Compound	Space group	Case	Method	Remark	Result
HfSeTe	-	sheet, two layers, parallel, Te over Te	vdW-DF2	doubtful	electron affinity χ 5.04 eV
Ti4Al2BiSb	Pmm2	2 + 2 superlattice	PET-OMat-S (machine-learned potential)	-	enthalpy of formation -0.18 eV per atom
RuPtNi2Si2Ge2	P1	2 + 2 superlattice	PBEsol	-	density of states within about 0.4 eV of the Fermi energy 0.282 states/eV per atom
PtFe2B3	Cmcm	-	PBE	not the ground state	volumetric mass density 10.52 g cm⁻³; mean nearest-neighbour (NN) spacing 1.995 Å; a 2.989 Å; cell length b 7.419 Å; unit-cell parameter c 9.661 Å; mean nearest-neighbour (NN) distance of platinum for a coordination number of 7 2.263 Å
bismuth telluride (Bi2Te3)	-	2D sheet, bilayer, one layer rotated by 180°, Te directly above Te	PBE+D3(BJ)	-	electron affinity χ 4.31 eV
WTaSi2C4	I-4	m/n superlattice, m = 1, n = 1	PET-OMAD-S (machine-learned potential)	-	polycrystalline shear modulus in the Voigt-Reuss-Hill approximation 38.02 GPa; aggregate Young's modulus Y (VRH) 107.7 GPa; highest zone-center phonon frequency of the computed cell 715.8 cm⁻¹
SnMg2SiO6	R3	-	MACE-MPA-0 (machine-learned potential)	-	polycrystalline shear modulus in the Voigt-Reuss-Hill approximation 109.1 GPa; aggregate Young's modulus Y (VRH) 275.0 GPa; elastic stiffness constant C11 352.6 GPa; elastic stiffness constant C12 123.0 GPa; elastic stiffness constant C13 116.0 GPa; elastic stiffness constant C33 308.9 GPa
Zn6SSe5	Cm	-	PET-OMat-S (machine-learned potential)	-	enthalpy of formation -0.73 eV per atom